HSE06 predicts that monoclinic Nb2NiBi in P2_1/m ((010) biaxial strain, ε∥ = +1%, ε⊥ = 0) has a density of states within about 0.2 eV of the Fermi level of 0.536 states/eV per atom, an energy relative to the unstrained cell of 3.222 meV/atom and a mean in-plane stress, positive in tension of 2.732 GPa. PET-OMat-S (machine-learned potential) gives MnRuPt2Ni2 in P2/m a shear modulus (Hill average) of 76.74 GPa, a Young's modulus (Hill average) of 199.2 GPa, a highest zone-centre vibration of the computed cell of 261.6 cm⁻¹, a Poisson's ratio (Hill average) of 0.298, a longitudinal speed of sound in a polycrystal of 4.399 km/s and a transverse speed of sound in a polycrystal of 2.361 km/s. r2SCAN predicts that orthorhombic Mo2Co3Si4 in Imm2 (+1.2% (001) biaxial strain) has a density of states within about 0.2 eV of the Fermi level of 0.736 states/eV per atom, an energy relative to the unstrained cell of 4.107 meV/atom and a mean in-plane stress, positive in tension of 4.146 GPa. HSE06 predicts that In3AlP3As in P3m1 (-2.25% biaxial strain in the (0001) plane) has a calculated band gap of 1.34 eV.